Calculated properties

- monoclinic TaMoS₄ [C2/m], atomically thin sheet, 1 ML: DFT (LDA) density of states within about 0.2 eV of the Fermi level 0.463 states/eV per atom
- IrAsI [P3m1], sheet, 4 layers: optB88-vdW density of states within about 0.2 eV of the Fermi level 0.660 states/eV per atom